Calculated properties

Task: estimate the PBE+D3(BJ) result for AlB5As6 [#38] (at 0.5 GPa).
Answer: lattice constant a 6.877 Å, lattice constant b 3.453 Å, lattice constant c 18.35 Å, density 4.044 g/cm³, mean distance to the nearest neighbour 1.981 Å and shortest distance from As to its first shell of neighbours 1.885 Å

Q: What does MEAM (force field) give for PtNi3 [#47] (+2.4% uniaxial strain along [010])?
A: The volume is 12.0 Å³ per atom.

Task: estimate the DFT (PBE) result for InAlSb2 [#160] (at 2 GPa).
Answer: lattice constant a 4.481 Å, lattice constant c 21.97 Å, density 5.025 g/cm³, mean distance to the nearest neighbour 2.702 Å, shortest distance from Sb to its first shell of neighbours 2.657 Å and longest distance from Sb to its first shell of neighbours 2.825 Å

Task: estimate the PET-MAD-S 1.6 (machine-learned potential) result for CoNiSi4 [#12] (+6.75% shear strain between [010] and [001]).
Answer: energy relative to the unstrained cell 15.58 meV/atom and shear stress 5.768 GPa